Q: What does r2SCAN with semicore states give for a Zn atom (bonded to 4 O at 1.96 to 2.00 Å) in amorphous multicomponent oxide with In, Ga and Zn cations in a mole ratio of 2:1:2 (defect-free, quenched sample 6) (remark: such values missed their lab check; a learned potential made the glass)?
A: The quadrupole coupling C_Q of ⁶⁷Zn is 12.3 MHz.

Task: estimate the HSE06 result for an N vacancy near the Si3N4/polar-Al0.25Ga0.75N interfaces (5.9 Å into the Al0.25Ga0.75N from interface 2, the N face, (000-1), of Al0.25Ga0.75N against Si3N4, at a site bonded to 2 Al + 2 Ga) (remark: one site in one model; this method missed its lab check).
Answer: transition level above valence band of Al0.25Ga0.75N (+1/0) 3.38 eV, transition level below conduction band of Al0.25Ga0.75N (+1/0) 0.34 eV, transition level above valence band of amorphous Si3N4 (+1/0) 2.99 eV, transition level below conduction band of amorphous Si3N4 (+1/0) 1.46 eV, transition level above valence band of Al0.25Ga0.75N (0/-1) 3.58 eV and transition level below conduction band of Al0.25Ga0.75N (0/-1) 0.14 eV

Task: estimate the TASK result for a Si vacancy near the interface of a HfO2/SiO2 stack on Si(110) (0.8 Å into the Si from interface 1, the upper (110) face of Si against SiO2, at a site bonded to 1 O + 3 Si) (remark: one site in one model; one charge is only metastable; includes a wider rearrangement of the stack; the same calculation in HSE06 missed its lab check).
Answer: transition level above valence band of Si (+2/+1) -0.33 eV, transition level above valence band of Si (+2/0) -0.69 eV and transition level above valence band of Si (+1/0) -1.06 eV

Task: estimate the r2SCAN+rVV10 result for Hf0.5Zr0.5O2:Al,P (3.12 and 3.12 cat%, respectively) in the monoclinic P21/c phase (stress-free, one quasi-random Hf15Zr15AlPO64 cell).
Answer: effective coordination number of P 4.0, mean bond length of P 1.557 Å, effective coordination number of O 3.2 and mean bond length of O 2.082 Å